First-principles data

monoclinic Ga2S3 in Cc, +2.4% biaxial strain in the (001) plane, other dimensions held
functional: r2SCAN
low-frequency dielectric constant: 9
experimental value: unstrained Ga2S3 (γ, F-43m): static permittivity 7.5 (298 K, infrared reflectivity)

RbNa2YCl6 in R3
functional: PBEsol
low-frequency dielectric constant: 6

rhombohedral Sc3YO6 in R-3
functional: PBEsol
low-frequency dielectric constant: 18

monoclinic CaLaLiS3 in C2/m
functional: PBEsol
low-frequency dielectric constant: 25